Simulation summary

| formula | symmetry | functional | remark | result |
|---|---|---|---|---|
| orthorhombic Ca2 Cd1 P2 | Cmc2₁ | r²SCAN | - | distance between the nearest cadmium and phosphorus atoms 2.57 Å; distance between the nearest calcium and phosphorus atoms 2.86 Å |
| monoclinic Pt2 Se6 Sn1 | C2/m | r2SCAN+rVV10 | without LO-TO splitting | highest phonon wavenumber at q = 0 (without LO–TO splitting) 238 cm⁻¹ |